DFT results

Pt₂SOTe₂ (space group #8) by r2SCAN+rVV10 -> lattice constant a 6.482 Å, lattice constant b 3.742 Å, lattice constant c 9.228 Å, density 10.29 g/cm³, mean distance to the nearest neighbour 2.470 Å, mean distance from O to its 3 nearest neighbours 2.351 Å
LiYS₂ (space group #141), under biaxial strain of +1.6% in the (001) plane, other dimensions fixed by r2SCAN meta-GGA -> lowest optical phonon at the zone centre (negative if imaginary) 105.3 cm⁻¹, mean electronic relative permittivity 5.358, long-wavelength refractive index (mean over directions) 2.315, birefringence (extraordinary less ordinary index) -0.033
RbGaSbH (space group #156) by GGA-PBEsol (remark: without LO-TO splitting) -> highest zone-center phonon frequency 1561 cm-1
Mn4S3Se (space group Cm), on the lattice of Cd4S3Se by r2SCAN+rVV10 -> largest spin moment on one atom 4.581 μB
W₃PN₂ (space group #155) by PET-OMAD-S (machine-learned potential) (remark: doubtful: the cell and its end members may not have kept one structure) -> energy of mixing from WN and WP in the P-6m2 structure 230.9 meV/atom
Au₄MnCu (space group #10) by r2SCAN+rVV10 -> net magnetic moment 0.74 μB/atom
Ti₃Mg₂ (space group #166), under biaxial strain of -1.6% in the (0001) plane by r2SCAN meta-GGA -> strain normal to the (0001) plane 1.269 %
Rb₄Li₂BiSb (space group #38), uniaxially strained by +3% along [001], zero transverse strain by r2SCAN meta-GGA (remark: without LO-TO splitting) -> highest zone-center phonon frequency 407 cm-1